Computed values

| Crystal | System | Method | Remark | Estimated residual outward kinetic energy of Si after escape, for a recoil energy of 7.013 eV [eV] | Estimated residual outward kinetic energy of Si after escape, for a recoil energy of 9.081 eV [eV] |
|---|---|---|---|---|---|
| pristine (100)-oriented Si0.5Ge0.5 surface with p(2×2)-ordered asymmetric dimers | recoil ejection of Si from the surface, kick along the outward normal to the Si atom, which has 2 Si-Si and 1 Si-Ge bonds to the surface and lies 0.94 Å below the highest atom, 1.22 nm² cell at 0 K | r2SCAN molecular dynamics | not checked against measurements | 0.14 | 2.46 |